Computed values

compound, case, functional, remark, ¹⁷O NMR quadrupolar coupling parameter C_Q [MHz], EFG asymmetry parameter η
InGaZnO4 with an amorphous structure, "O atom (bonded to 1 In and 2 Ga; 3.11 Å from the defect) (the lower in coupling of 2 such) at an O vacancy holding one H (charge -1; as H on metal; the missing O was bonded to 3 In and 1 Zn; nearest metals Zn at 1.6 Å, In at 1.9 Å, In at 2.4 Å, In at 2.4 Å and Ga at 3.5 Å)", DFT (r2SCAN), "such values missed their lab check; a learned potential made the glass; metals trap two of the electrons, and in HSE06 such forms are almost never as stable as charge +1", 5.12, 0.40